According to r2SCAN+rVV10 with HSE06 band edges, a cubic SiC₂N₄(110)/cubic Cu₃TaSe₄(110) heterostructure has a valence band lineup (SiC₂N₄ measured from Cu₃TaSe₄) of -2.08 eV and a conduction band lineup (SiC₂N₄ measured from Cu₃TaSe₄) of 1.09 eV. At the r2SCAN+rVV10 with HSE06 band edges level, Fm-3m ZrO2(110) on Fm-3m SrO(100), fit 2 shows a valence band lineup (ZrO₂ measured from SrO) of -0.515 eV and a conduction band lineup (ZrO₂ measured from SrO) of -0.294 eV. At the r2SCAN+rVV10 with HSE06 band edges level, a tetragonal PrOCl(001)/cubic Ge(100) heterostructure, coincidence cell 2 (remark: 4f levels left out) shows a valence band lineup (PrOCl measured from Ge) of -3.57 eV and a conduction band lineup (PrOCl measured from Ge) of 1.65 eV. At the r2SCAN+rVV10 with HSE06 band edges level, Pm-3m CsPbCl3(100) on P63/mmc WSe2(0001) shows a valence band lineup (CsPbCl₃ measured from WSe₂) of 0.351 eV and a conduction band lineup (CsPbCl₃ measured from WSe₂) of 0.487 eV. According to r2SCAN+rVV10 with HSE06 band edges, a tetragonal MgF₂(101)/orthorhombic PtF₄(100) heterostructure, coincidence cell 2 has a valence band lineup (MgF₂ measured from PtF₄) of -1.95 eV and a conduction band lineup (MgF₂ measured from PtF₄) of 4.38 eV. According to r2SCAN+rVV10 with HSE06 band edges, a cubic CdF₂(111)/hexagonal WSe₂(0001) heterostructure has a valence band lineup (CdF₂ measured from WSe₂) of -4.16 eV and a conduction band lineup (CdF₂ measured from WSe₂) of -0.352 eV. According to r2SCAN+rVV10 with HSE06 band edges, a perovskite LaLuO₃(100)/rhombohedral NaLuS₂(101̄4) heterostructure has a valence band lineup (LaLuO₃ measured from NaLuS₂) of -1.48 eV and a conduction band lineup (LaLuO₃ measured from NaLuS₂) of 1.83 eV. At the r2SCAN+rVV10 with HSE06 band edges level, a monoclinic ZrS₃(001)/monoclinic TaON(100) heterostructure shows a valence band lineup (ZrS₃ measured from TaON) of 0.941 eV and a conduction band lineup (ZrS₃ measured from TaON) of -0.170 eV.